hybrid DFT (HSE06) gives F3 K2 Mo1 Na1 O3 (P4₂nm) a calculated band-gap energy of 4.7 eV.
DFT (r2SCAN) gives ZrCo3As2 (C2/m) a calculated band-gap energy of 0.0 eV.
r2SCAN+U+rVV10 gives F2 I2 Mn1 (Cmmm) a calculated band-gap energy of 0.0 eV.
hybrid DFT (HSE06) gives Ni1 Se1 Te1 (Pmn2₁) a calculated band-gap energy of 0.8 eV.
hybrid DFT (HSE06) predicts that F3 In1 Zn1 (Pm3̄m) has a calculated band-gap energy of 3.6 eV.
hybrid DFT (HSE06) predicts that C₁₄H₁₄CuIN₂O₂ (Pc) has a calculated band-gap energy of 1.6 eV.
GW (G0W0@r2SCAN) predicts that scheelite strontium tungstate (I4₁/a) has a calculated band-gap energy of 7.1 eV.
hybrid DFT (HSE06) predicts that Co2 Fe1 (I4/mmm) has a calculated band-gap energy of 0.0 eV.